DFT results

crystal & space group & method & E_form [eV per atom] & expt. \\
\hline
orthorhombic Sr2MgSb2 & Cmc2_1 & mBEEF & -1.02 & - \\
tetragonal NiSi (nickel monosilicide) & P4/nmm & OFR2 & -0.43 & NiSi (Pnma): formation enthalpy -85.772 kJ/mol \\